DFT results

## CuAlTeSe (space group Cc)
r2SCAN results
rms displacement along one axis at 298 K (Cu): 0.128 Å
rms displacement along one axis at 298 K (Al): 0.100 Å
rms displacement along one axis at 298 K (Te): 0.096 Å
rms displacement along one axis at 298 K (Se): 0.097 Å

## Tl2Pt2O7 (space group Fd-3m), at 300 K
r2SCAN results
frequency below which heat is carried in 100 nm grains (50%): 78 cm-1
frequency below which heat is carried in 100 nm grains (90%): 296 cm-1